{"compound": "MgGa2GeN4", "space_group": "I-42m", "system": "(100) surface, 4.6 Å film", "method": "HSE06 hybrid DFT", "electron affinity [eV]": 5.9}
{"compound": "scheelite-type CsTcO4(100)", "system": "9.0 Å film", "method": "HSE12s", "electron affinity [eV]": 3.9}